DFT results

When Cr3W3Ge2 [R32] is calculated with MACE-MPA-0 (machine-learned potential), the GH is 114.1 GPa, the Young's modulus (Voigt–Reuss–Hill average) is 298.9 GPa, the elastic tensor component C11 is 398.3 GPa, the elastic tensor component C12 is 179.5 GPa, the elastic tensor component C13 is 194.1 GPa and the elastic tensor component C33 is 426.9 GPa. We ran PET-OMAD-S (machine-learned potential) on Pb3ZnSe2Te2 [Pmm2] and found that its GH is 17.01 GPa, its Young's modulus (Voigt–Reuss–Hill average) is 43.75 GPa, its Poisson's ratio (Voigt–Reuss–Hill average) is 0.286, its longitudinal sound speed in the polycrystalline material is 2.721 km s⁻¹, its transverse acoustic velocity vT in polycrystalline form is 1.489 km s⁻¹ and its Debye temperature from elastic constants is 159.5 K. When TaZn3 [I4/mmm] is calculated with MACE-MPA-0 (machine-learned potential), the GH is 67.17 GPa, the Young's modulus (Voigt–Reuss–Hill average) is 174.1 GPa, the elastic tensor component C11 is 210.3 GPa, the elastic tensor component C12 is 127.6 GPa, the elastic tensor component C13 is 108.4 GPa and the elastic tensor component C33 is 179.6 GPa. When CsAsCl6 [F-43m] is calculated with DFT-r2SCAN, the GH is 2.42 GPa, the Young's modulus (Voigt–Reuss–Hill average) is 6.44 GPa, the elastic tensor component C11 is 8.04 GPa, the elastic tensor component C12 is 5.35 GPa and the elastic tensor component C44 is 3.60 GPa. We ran MACE-MPA-0 (machine-learned potential) on Ru3Pt2Ni [C2/m] and found that its GH is 138.3 GPa, its Young's modulus (Voigt–Reuss–Hill average) is 355.2 GPa, its Poisson's ratio (Voigt–Reuss–Hill average) is 0.285, its longitudinal sound speed in the polycrystalline material is 5.570 km s⁻¹, its transverse acoustic velocity vT in polycrystalline form is 3.056 km s⁻¹ and its Debye temperature from elastic constants is 420.3 K. When ZnIn2GeAs4 [I-42m] (on the lattice of ZnIn2SnAs4) is calculated with SG4, the GH is 29.05 GPa, the Young's modulus (Voigt–Reuss–Hill average) is 72.43 GPa, the elastic tensor component C11 is 73.55 GPa, the elastic tensor component C12 is 33.78 GPa, the elastic tensor component C13 is 34.54 GPa and the elastic tensor component C33 is 76.19 GPa. We ran DFT-r2SCAN on SrCaTiO4 [Cmcm] and found that its GH is 80.61 GPa, its Young's modulus (Voigt–Reuss–Hill average) is 204.4 GPa, its Poisson's ratio (Voigt–Reuss–Hill average) is 0.268, its longitudinal sound speed in the polycrystalline material is 7.648 km s⁻¹ and its transverse acoustic velocity vT in polycrystalline form is 4.306 km s⁻¹. We ran PET-OMat-S (machine-learned potential) on HfV4Mo [Cmmm] and found that its GH is 42.60 GPa, its Young's modulus (Voigt–Reuss–Hill average) is 117.4 GPa, its Poisson's ratio (Voigt–Reuss–Hill average) is 0.378, its longitudinal sound speed in the polycrystalline material is 4.998 km s⁻¹, its transverse acoustic velocity vT in polycrystalline form is 2.215 km s⁻¹ and its Debye temperature from elastic constants is 300.2 K.